K2Be3SiAs4 (C222) was studied in r2SCAN, where its modulus of elasticity in shear equals 24.3 GPa, its Young's modulus (Y) equals 60.8 GPa, its transverse contraction ratio equals 0.25, its theoretical density equals 3.52 g/cm^3, its bulk modulus −V(∂P/∂V) equals 39.3 GPa and its elastic anisotropy index Aᵁ equals 1.6.
Fe6RhIr (P4/mmm) was studied in r2SCAN, where its modulus of elasticity in shear equals 91.3 GPa, its Young's modulus (Y) equals 240 GPa, its transverse contraction ratio equals 0.31, its theoretical density equals 10.3 g/cm^3, its bulk modulus −V(∂P/∂V) equals 212 GPa and its elastic anisotropy index Aᵁ equals 0.28.
Within r2SCAN, LaAg9Zn3 (C2/m) is found to have a modulus of elasticity in shear of 26.2 GPa, a Young's modulus (Y) of 71.8 GPa, a transverse contraction ratio of 0.37, a theoretical density of 9.21 g/cm^3, a bulk modulus −V(∂P/∂V) of 93.4 GPa and an elastic anisotropy index Aᵁ of 0.58.
Mg3GaN (Pm-3m) was studied in r2SCAN, where its modulus of elasticity in shear equals 59.3 GPa, its Young's modulus (Y) equals 143 GPa, its transverse contraction ratio equals 0.21, its theoretical density equals 3.37 g/cm^3, its bulk modulus −V(∂P/∂V) equals 81.0 GPa and its elastic anisotropy index Aᵁ equals 0.25.
Within r2SCAN, Ti3S (Cmcm) is found to have a modulus of elasticity in shear of 79.7 GPa, a Young's modulus (Y) of 203 GPa, a transverse contraction ratio of 0.27, a theoretical density of 4.86 g/cm^3, a bulk modulus −V(∂P/∂V) of 148 GPa and an elastic anisotropy index Aᵁ of 0.15.
Within r2SCAN, dibismuth trimolybdenum dodecaoxide (C2/c) is found to have a modulus of elasticity in shear of 26.5 GPa, a Young's modulus (Y) of 67.0 GPa, a transverse contraction ratio of 0.26, a theoretical density of 6.08 g/cm^3, a bulk modulus −V(∂P/∂V) of 44.6 GPa and an elastic anisotropy index Aᵁ of 0.79. As measured, Bi2Mo3O12 (α, P21/c) has a density of 6.197 g/cm³ (X-ray density).
CoSn2 (I4/mcm) was studied in r2SCAN, where its modulus of elasticity in shear equals 66.1 GPa, its Young's modulus (Y) equals 164 GPa, its transverse contraction ratio equals 0.24, its theoretical density equals 9.04 g/cm^3, its bulk modulus −V(∂P/∂V) equals 104 GPa and its elastic anisotropy index Aᵁ equals 0.19.
YMn3Ni2 (Cmmm) was studied in r2SCAN, where its modulus of elasticity in shear equals 54.9 GPa, its Young's modulus (Y) equals 139 GPa, its transverse contraction ratio equals 0.26, its theoretical density equals 6.56 g/cm^3, its bulk modulus −V(∂P/∂V) equals 95.9 GPa and its elastic anisotropy index Aᵁ equals 0.21.
Within r2SCAN, Fe3Pt4Cu (P4/mmm) is found to have a modulus of elasticity in shear of 81.9 GPa, a Young's modulus (Y) of 218 GPa, a transverse contraction ratio of 0.33, a theoretical density of 15.2 g/cm^3, a bulk modulus −V(∂P/∂V) of 216 GPa and an elastic anisotropy index Aᵁ of 0.73.
Y3O4Cl (Cmcm) was studied in r2SCAN, where its modulus of elasticity in shear equals 31.9 GPa, its Young's modulus (Y) equals 87.4 GPa, its transverse contraction ratio equals 0.37, its theoretical density equals 4.48 g/cm^3, its bulk modulus −V(∂P/∂V) equals 111 GPa and its elastic anisotropy index Aᵁ equals 7.0.
Within r2SCAN, AgCu2SnSe4 (I-42m) is found to have a modulus of elasticity in shear of 17.1 GPa, a Young's modulus (Y) of 46.9 GPa, a transverse contraction ratio of 0.37, a theoretical density of 5.82 g/cm^3, a bulk modulus −V(∂P/∂V) of 61.9 GPa and an elastic anisotropy index Aᵁ of 0.96.
Within r2SCAN+U, Co3Fe4(PO4)6 (P-1) is found to have a modulus of elasticity in shear of 59.5 GPa, a Young's modulus (Y) of 154 GPa, a transverse contraction ratio of 0.29, a theoretical density of 3.93 g/cm^3, a bulk modulus −V(∂P/∂V) of 121 GPa and an elastic anisotropy index Aᵁ of 0.27.
Ca5Cu2Zn (I4/mcm) was studied in r2SCAN, where its modulus of elasticity in shear equals 15.0 GPa, its Young's modulus (Y) equals 38.9 GPa, its transverse contraction ratio equals 0.29, its theoretical density equals 2.94 g/cm^3, its bulk modulus −V(∂P/∂V) equals 31.2 GPa and its elastic anisotropy index Aᵁ equals 0.15.
Within r2SCAN, ScGe (Cmcm) is found to have a modulus of elasticity in shear of 63.7 GPa, a Young's modulus (Y) of 157 GPa, a transverse contraction ratio of 0.23, a theoretical density of 5.12 g/cm^3, a bulk modulus −V(∂P/∂V) of 97.5 GPa and an elastic anisotropy index Aᵁ of 0.87.
Ba4Bi3ZnO12 (Im-3m) was studied in r2SCAN, where its modulus of elasticity in shear equals 69.8 GPa, its Young's modulus (Y) equals 176 GPa, its transverse contraction ratio equals 0.26, its theoretical density equals 7.76 g/cm^3, its bulk modulus −V(∂P/∂V) equals 122 GPa and its elastic anisotropy index Aᵁ equals 0.00.
Mn5B3 (I4/mcm) was studied in r2SCAN, where its modulus of elasticity in shear equals 167 GPa, its Young's modulus (Y) equals 389 GPa, its transverse contraction ratio equals 0.16, its theoretical density equals 7.00 g/cm^3, its bulk modulus −V(∂P/∂V) equals 192 GPa and its elastic anisotropy index Aᵁ equals 0.25.
Within r2SCAN+rVV10, Sr5Au2Bi5 (C2/m) is found to have a modulus of elasticity in shear of 17.1 GPa, a Young's modulus (Y) of 44.9 GPa, a transverse contraction ratio of 0.31, a theoretical density of 7.96 g/cm^3, a bulk modulus −V(∂P/∂V) of 38.2 GPa and an elastic anisotropy index Aᵁ of 1.6.
Within r2SCAN, orthorhombic calcium bismuth tantalate is found to have a modulus of elasticity in shear of 67.3 GPa, a Young's modulus (Y) of 159 GPa, a transverse contraction ratio of 0.18, a theoretical density of 8.55 g/cm^3, a bulk modulus −V(∂P/∂V) of 81.3 GPa and an elastic anisotropy index Aᵁ of 0.24.
Within r2SCAN+U, nickel selenite (Pnma) is found to have a modulus of elasticity in shear of 65.4 GPa, a Young's modulus (Y) of 165 GPa, a transverse contraction ratio of 0.26, a theoretical density of 5.59 g/cm^3, a bulk modulus −V(∂P/∂V) of 114 GPa and an elastic anisotropy index Aᵁ of 0.19.
YAg7F12 (P-1) was studied in r2SCAN, where its modulus of elasticity in shear equals 9.2 GPa, its Young's modulus (Y) equals 24.8 GPa, its transverse contraction ratio equals 0.35, its theoretical density equals 5.78 g/cm^3, its bulk modulus −V(∂P/∂V) equals 22.3 GPa and its elastic anisotropy index Aᵁ equals 5.0.
MgInAlS4 (I-4) was studied in r2SCAN, where its modulus of elasticity in shear equals 19.1 GPa, its Young's modulus (Y) equals 49.3 GPa, its transverse contraction ratio equals 0.29, its theoretical density equals 2.90 g/cm^3, its bulk modulus −V(∂P/∂V) equals 38.8 GPa and its elastic anisotropy index Aᵁ equals 1.6.
Within r2SCAN, Ca4Al2N (I41/amd) is found to have a modulus of elasticity in shear of 38.1 GPa, a Young's modulus (Y) of 90.9 GPa, a transverse contraction ratio of 0.19, a theoretical density of 2.27 g/cm^3, a bulk modulus −V(∂P/∂V) of 49.0 GPa and an elastic anisotropy index Aᵁ of 0.19.
Within r2SCAN, Ba3YRu2O9 (P63/mmc) is found to have a modulus of elasticity in shear of 55.9 GPa, a Young's modulus (Y) of 147 GPa, a transverse contraction ratio of 0.31, a theoretical density of 6.43 g/cm^3, a bulk modulus −V(∂P/∂V) of 130 GPa and an elastic anisotropy index Aᵁ of 0.23.
AlB2-type DyGa2 was studied in r2SCAN, where its modulus of elasticity in shear equals 63.8 GPa, its Young's modulus (Y) equals 153 GPa, its transverse contraction ratio equals 0.20, its theoretical density equals 8.12 g/cm^3, its bulk modulus −V(∂P/∂V) equals 80.8 GPa and its elastic anisotropy index Aᵁ equals 0.17.